[r2SCAN] a-InGaZnO₄ (low density, 4.75 g/cc), Zn atom (neighbours O at 1.81, 1.83 and 2.15 Å; nearest metal Ga at 3.22 Å; 4.5 Å from the defect) at an O vacancy (charge +1; the missing O was bonded to 3 In and 1 Ga; nearest metals In at 2.3 Å, Ga at 2.3 Å, In at 2.4 Å, In at 2.5 Å and In at 3.6 Å) (remark: not checked against measurements; a learned potential made the glass; the isotropic part lacks core polarization; this form is never the stable one in HSE06): zinc-67 isotropic hyperfine constant = -7.7 MHz, ⁶⁷Zn hyperfine principal value (smallest in magnitude) = -7.0 MHz, principal ⁶⁷Zn hyperfine coupling constant of intermediate magnitude = -7.7 MHz, largest-magnitude principal value of the ⁶⁷Zn hyperfine tensor = -8.3 MHz